Computed values

Q: What does r²SCAN+U give for Tl₂SrUF₈ (Pmmm)?
A: The absolute value of the spin moment μS at the U site (SOC included) is 1.60 μ_B.

Q: What does r²SCAN+rVV10 give for K2PaI2Br4 (C2/m)?
A: The absolute value of the spin moment μS at the Pa site (SOC included) is 0.90 μ_B and the total spin magnetic moment with spin-orbit coupling is 0.94 μB per formula unit.

Task: estimate the r²SCAN+rVV10 result for Tl₉CeTe₆ (I4/m).
Answer: absolute value of the spin moment μS at the Ce site (SOC included) 1.04 μ_B and total spin magnetic moment with spin-orbit coupling 0.99 μB per formula unit

Task: estimate the r²SCAN+rVV10 result for C₂₀H₁₆N₄O₁₆Yb₂ (P-1).
Answer: absolute value of the spin moment μS at the Yb site (SOC included) 0.86 μ_B